First-principles data

Ga2Al2N3P in Cmm2 was studied in PET-OMAD-S (machine-learned potential), where its formation energy equals -0.68 eV/atom.

Within DFT (r2SCAN), Ti2W3C2N3 in P-6m2 is found to have a formation energy of -0.63 eV/atom.

ordered Cu4Sn0.5Si0.5 in P4/m was studied in DFT (r2SCAN), where its formation energy equals 0.00 eV/atom.

HfFe2Pd9 in P-3m1 was studied in rSCAN (remark: not the ground state; doubtful: it includes the strain energy of another functional's geometry), where its formation energy equals -0.39 eV/atom.

Within DFT-PBEsol, PdCuGa2 in Fm-3m is found to have a formation energy of -0.31 eV/atom.

Within DFT-PBEsol, Nb8Sn in Fmmm is found to have a formation energy of -0.05 eV/atom.

Cs2Na2Cd2Te3Se in C2 was studied in DFT-PBEsol, where its formation energy equals -0.84 eV/atom.

Within hybrid DFT (HSE06), Ti3C in Immm is found to have a formation energy of -0.53 eV/atom.

Mg4IrAuSn2 in P-6m2 was studied in PET-OMAD-S (machine-learned potential), where its formation energy equals -0.36 eV/atom.

Cs2NaInBr4 in P2/m was studied in AM05, where its formation energy equals -1.43 eV/atom.

Within optB86b-vdW, Y2PdAg in Fm-3m (remark: doubtful: it includes the strain energy of another functional's geometry) is found to have a formation energy of -0.61 eV/atom.

Within DFT (r2SCAN), Ba2ZrTaO6 in Fm-3m is found to have a formation energy of -3.42 eV/atom.